formula	system	functional	remark	result
amorphous InGaZnO4 with 6.9 OH per nm²	band of the bend of OH bonded to Ga and In (the higher in wavenumber of 2 such; one mode per cell) at the reacting site before the step O-H* + O-SiMe2(NMe2)* → (O)2SiMe2* + HNMe2 (earlier: SiMe2(NMe2)2 binds at O-H and loses NMe2 as HNMe2), 1.2 nm² cell	rev-vdW-DF2	not checked against measurements; one small patch, and a learned potential made the glass	infrared intensity (per cell, field normal to the surface) 1.6 km/mol
SiO2(101) (α-cristobalite, 4.9 single silanols/nm²)	band of the rock of CH3 bonded to N (mixed with the antisymmetric N-C stretch of CH3 bonded to N; bend of OH bonded to Si; the 3rd highest in wavenumber of 3 such; one mode per cell) at the reacting site before the step O-Mo(NMe2)3* → O-MoH(NMe2)2* + MeN=CH2 (earlier: Mo(NMe2)4 binds at O-H and loses NMe2 as HNMe2), 1.6 nm² surface cell	PBEsol	not checked against measurements; rough, from few k-points	infrared intensity (per cell, summed over both in-plane directions) 5.0 km/mol
Si(001)(2×1)-H	band of the bend of GeH bonded to three Si (2 modes per cell) at the reacting site after the step H* + H* → H2(g) (with one atom from each of two neighbouring top atoms that aren't dimerised (SiH-H and GeH-H); each site atom also has an outer H), 2.4 nm² surface cell	PBEsol	not checked against measurements; the product may have lower forms	infrared intensity (per cell, field normal to the surface) 0.2 km/mol
hydroxylated α-Al2O3(0001) with a bridging OH density of 15.3 nm⁻²	band of the Al-O stretch of OH bonded to two Al and Hf (the higher in wavenumber of 2 such; one mode per cell) at the reacting site before the step O-H* + (O)2HfCl2* → (O)3HfCl* + HCl (earlier: HfCl4 binds at O-H and loses Cl as HCl, then the grafted group loses Cl as HCl to another O-H), 1.4 nm² surface cell	PBEsol	not checked against measurements; less sure, as it couples to atoms that were held; rough, from few k-points	infrared intensity (per cell, summed over both in-plane directions) 74 km/mol
Ge(100)-(2×1), with one H on each dimer atom	band of the Hf-N stretch of N bonded to two C and Hf (mixed with the N-C stretch of CH2 bonded to C and N; the lower in wavenumber of 2 such; one mode per cell) at the reacting site after the step Ge-H* + Hf(NEtMe)4 → Ge-Hf(NEtMe)3* + HNEtMe, 1.3 nm² cell	r²SCAN+rVV10	not checked against measurements; the product may have lower forms	infrared intensity (per cell, field normal to the surface) 0.1 km/mol
hydroxylated monoclinic HfO2(-111) with terminal and bridging OH densities of 2.3 and 2.3 nm⁻² respectively	band of the C-C stretch of CH2 bonded to C and Si (mixed with the rock of CH3 bonded to C; wag of CH2 bonded to C and Si; the higher in wavenumber of 2 such; one mode per cell) at the reacting site after the step O-H* + Si(nPr)Cl3 → O-Si(nPr)Cl2* + HCl, 1.3 nm² surface cell	rev-vdW-DF2	not checked against measurements; the product may have lower forms	infrared intensity (per cell, field normal to the surface) 6.2 km/mol
β-Si3N4(0001) covered with NH2 (6.0 nm⁻²) and NH (6.0 nm⁻²)	band of the bend of NH bonded to Ru and Si (mixed with the bend of NH bonded to two Si; rock of CH2 bonded to two C; the lower in wavenumber of 2 such; one mode per cell) at the reacting site after the step N-H* + Ru(EtCp)(dmpd) → N-Ru(EtCp)* + Hdmpd (dmpd = 2,4-dimethylpentadienyl), 1.5 nm² surface cell	rev-vdW-DF2	not checked against measurements; the product may have lower forms	infrared intensity (per cell, field normal to the surface) 1.0 km/mol
otherwise clean Si0.25Ge0.75(001)-2×1	band of the bend of SiH bonded to two Ge and Si (the lower in wavenumber of 2 such; one mode per cell) at the reacting site before the step Cl* + H* → HCl(g) (at neighbouring atoms of two dimers in one row (Si-Cl and Si-H)), 2.5 nm² cell	PBEsol	not checked against measurements; rough, from few k-points	infrared intensity (per cell, summed over both in-plane directions) 80 km/mol
GaAs(110) with all Ga on-top sites singly occupied by OH and all As on-top sites by H	band of the skeletal bend at Mo bonded to Cl and three O (mixed with the skeletal bend at Ga bonded to three As and O; one mode per cell) at the reacting site after the step O-H* + MoO2Cl2 → O-MoO2Cl* + HCl, 1.4 nm² surface cell	rev-vdW-DF2	not checked against measurements; the product may have lower forms	infrared intensity (per cell, field normal to the surface) 1.3 km/mol
clean Ru(0001)	band of the in-plane vibration of H bonded to three Ru (the lower in wavenumber of 2 such; 2 modes per cell) at the reacting site after the step SiH2* → SiH* + H* (earlier: SiH4 dissociates at its bond to H, then the fragment gives H to the face), 1.0 nm² surface cell	rev-vdW-DF2	not checked against measurements; one H had left the Si atom beforehand, which the equation doesn't show; the product may have lower forms	infrared intensity (per cell, field normal to the surface) 0.0 km/mol
TiN(111), with a full layer of O in the places of the next N, and H on one O in three	band of the symmetric Ti-O stretch of OH bonded to three Ti (mixed with the symmetric Ti-O stretch of O bonded to three Ti; the lower in wavenumber of 2 such; one mode per cell), 0.9 nm² cell	r²SCAN+rVV10	not checked against measurements; an idealized termination	infrared intensity (per cell, field normal to the surface) 0.6 km/mol
bare Mo(110)	band of the up-and-down vibration of H bonded to three Mo (mixed with the in-plane vibration of H bonded to three Mo; one mode per cell) at the reacting site after the step NH3 → NH2* + H* (NH3 dissociates at a bond to H), 1.1 nm² cell	r²SCAN+rVV10	not checked against measurements; the product may have lower forms	infrared intensity (per cell, field normal to the surface) 0.5 km/mol
GaN(10-10) (clean surface)	band of the antisymmetric Ga-N stretch of NH bonded to three Ga (2 modes per cell) at the reacting site after the step H2O(g) → OH* + H* (at two bonded surface atoms (bare Ga and bare N)), 1.3 nm² surface cell	PBEsol	not checked against measurements; the product may have lower forms; less sure, as it couples to atoms that were held; rough, from few k-points	infrared intensity (per cell, summed over both in-plane directions) 580 km/mol
diamond(111), with one H on each top C atom	band of the skeletal bend at N bonded to two C and Hf (mixed with the skeletal bend at Hf bonded to C and three N; symmetric Hf-N stretch of N bonded to two C and Hf; one mode per cell) at the reacting site after the step C-H* + Hf(NMe2)4 → C-Hf(NMe2)3* + HNMe2, 0.9 nm² cell	r²SCAN+rVV10	not checked against measurements; the product may have lower forms	infrared intensity (per cell, field normal to the surface) 3.1 km/mol
AlN(10-10) with all Al on-top sites singly occupied by OH and all N on-top sites by H	band of the Al-O stretch of OH bonded to Al and Mo (one mode per cell) at the reacting site after the step O-H* + MoO2Cl2 → O-MoO2Cl* + HCl, 0.9 nm² surface cell	r²SCAN+rVV10	not checked against measurements; the product may have lower forms	infrared intensity (per cell, field normal to the surface) 15 km/mol
hydroxylated h-La2O3(0001) slab carrying 10.0 OH groups per nm²	band of the bend of OH bonded to three La (the 4th highest in wavenumber of 4 such; one mode per cell) at the reacting site before the step O-H* + HfCl4 → O-HfCl3* + HCl, 1.2 nm² surface cell	r²SCAN+rVV10	not checked against measurements; one of several forms of this termination	infrared intensity (per cell, field normal to the surface) 2.4 km/mol
hydroxylated monoclinic ZrO2(-111) (bridging OH density 4.5 nm⁻²)	band of the Zr-O stretch of O bonded to Hf and Zr (mixed with the antisymmetric Zr-O stretch of O bonded to Hf and three Zr; the lower in wavenumber of 2 such; one mode per cell) at the reacting site after the step O-H* + O-HfCl3* → (O)2HfCl2* + HCl (earlier: HfCl4 binds at O-H and loses Cl as HCl), 1.3 nm² surface cell	PBEsol	not checked against measurements; the product may have lower forms; less sure, as it couples to atoms that were held	infrared intensity (per cell, field normal to the surface) 6.8 km/mol
hydroxylated bixbyite Y2O3(111), with 3.1 bridging OH per nm²	band of the rock of CH3 bonded to Si (the 3rd highest in wavenumber of 3 such; one mode per cell) at the reacting site after the step O-H* + SiMe3(NMe2) → O-SiMe3* + HNMe2, 1.9 nm² cell	PBEsol	not checked against measurements; the product may have lower forms	infrared intensity (per cell, field normal to the surface) 0.0 km/mol
clean Rh(111)	band of the up-and-down vibration of H bonded to three Rh (2 modes per cell) at the reacting site after the step H2 → H* + H* (H2 dissociates at a bond to H), 1.0 nm² surface cell	r²SCAN+rVV10	not checked against measurements; the product may have lower forms	infrared intensity (per cell, field normal to the surface) 0.5 km/mol